Task: estimate the r2SCAN ΔSCF on r2SCAN+rVV10 geometries result for a surface Ru atom (bonded to 9 Ru, and to Cl of the adsorbate; level with the adsorbate-free surface's top heavy atom; one of 9 alike) beside reacted GeCl4 (split into ClGe (on Ru) and 3 × Cl (on Ru)) on pristine ruthenium (0001) substrate (coverage 0.99 per nm²) (remark: its lab check passed, but had no case like this; other products may be lower).
Answer: Ru 3d5/2 core-electron binding energy (CEBE) from EF on a scale anchored to one measured line 279.75 eV, Ru 3d5/2 chemical shift referenced to the substrate's own Ru 3d5/2 line -0.25 eV, Ru 3d5/2 BE shift from the substrate line (initial-state part only) -0.19 eV and final-state relaxation term in BE(Ru 3d5/2) − BE(substrate Ru 3d5/2) -0.06 eV